Calculated properties

Q: What does r2SCAN give for MgBi (P-3m1)?
A: The formation energy is -0.2 eV/atom.

Q: What does HSE06 give for TlC<sub>4</sub>N<sub>3</sub> (R-3c)?
A: The computed least direct gap is 3.97 eV.

Q: What does r2SCAN give for TlBaSe2 (I-42m)?
A: The electronic permittivity is 8.37.

Task: estimate the phonons alone in r²SCAN, at 300 K result for LaIrGe2 (Cmcm).
Answer: mean free path of electrons at 300 K in r2SCAN 4.8 nm

Q: What does r²SCAN+rVV10 give for tetragonal AuBr3Cs perovskite?
A: The magnetic moment is 0.0 μB/atom.

Task: estimate the r2SCAN result for RaAu2 (P6/mmm).
Answer: magnetic moment 0.0 μB/atom

Task: estimate the r2SCAN result for LiCaBO3 (P63/m).
Answer: static dielectric constant 7

Q: What does r²SCAN+rVV10 give for LuScS<sub>3</sub> (R3c)?
A: The magnetic moment is 0.0 μB/atom.

Q: What does r²SCAN+rVV10 give for Sc<sub>2</sub>AlN (P6<sub>3</sub>/mmc)?
A: The volume is 16 Å³/atom.

Q: What does r²SCAN+rVV10 give for GeP<sub>2</sub>S (Pmn2<sub>1</sub>)?
A: The density-of-states mass of the electrons is 0.83 mₑ, the electron mass in the lightest direction is 0.27 mₑ, the electron mass in the heaviest direction is 0.47 mₑ, the electrons' distance to the next band at their edge is 0.71 eV, the density-of-states mass of the holes is 0.65 mₑ and the hole mass in the lightest direction is 0.44 mₑ.

Task: estimate the r2SCAN result for LiVO<sub>3</sub> (R3c) (remark: without LO-TO splitting).
Answer: highest zone-center phonon 917 cm-1

Q: What does r²SCAN+rVV10 give for KSnAs (P6<sub>3</sub>mc)?
A: The formation energy is -0.5 eV/atom.